[revTPSS] GaK3P2 in C2/c, #15: computed VBM–CBM gap = 1.50 eV
[GGA-PBEsol] TiZrHfN3 in P3m1, #156, -0.5% equibiaxial strain in (0001): unit-cell edge length a = 3.120 Å, c = 7.672 Å, calculated density = 9.230 g/cm3, average nearest-neighbor distance ⟨dNN⟩ = 2.186 Å, minimum first-shell distance around Hf = 2.211 Å, first-shell Hf bond distance (max.) = 2.214 Å
[GFN1-xTB (tight binding)] Ni5Co3Si3Ge in Pm, #6 (remark: without LO-TO splitting): highest-frequency Γ mode without LO–TO splitting = 375 cm-1
[GGA-PBEsol] Bi4Mg4YbBa in C2/m, #12 (remark: 4f levels left out): harmonic average of the effective mass of holes over crystal directions = 0.072 m₀
[r2SCAN+rVV10] WNbSe2Te2 in P3m1, #156, +1.5% equibiaxial strain in (0001): electronic density of states near the Fermi level (within about 0.2 eV) = 0.528 states/eV per atom
[MACE-MPA-0 (machine-learned potential)] NbAlPb2O6 in P4/mmm, #123: cell volume per atom = 12.8 Å^3/atom
[PBE+D3(BJ)] Re2S3Se in P3m1: cell volume per atom = 17.3 Å^3/atom
[PET-OMat-S (machine-learned potential)] ordered Ta0.5Nb0.5C in Pmma, #51: bulk elastic modulus = 228 GPa